Crystal	System	Functional	Remark	Result
aminated monoclinic HfO2(001) slab (bridging NH2: 3.8 nm⁻², bridging OH: 3.8 nm⁻²) with 3.8 HCl nm⁻² adsorbed	reaction HCl(g) → HCl(surface, split or whole), A = 1.05 nm² per surface cell	HSE06//r2SCAN+rVV10	not checked against measurements; a rebuilt layer, which a real surface needn't reach; the starting surface has a lower form	mean reaction energy between zero coverage and this coverage -1.52 eV; mean reaction energy between 1.9 nm⁻² and this coverage -1.38 eV
H-adsorbed bixbyite-phase In2O3(111) (surface density 20.3 H nm⁻², no preadsorbed species)	reaction 1/2 H2(g) → H(surface), A = 1.78 nm² per surface cell	rev-vdW-DF2//r2SCAN+rVV10	not checked against measurements; a rebuilt layer, which a real surface needn't reach; electrons probably enter the slab's conduction band, so it's sensitive to the cell and method	mean reaction energy between zero coverage and this coverage -0.05 eV; mean reaction energy between 13.5 nm⁻² and this coverage 0.10 eV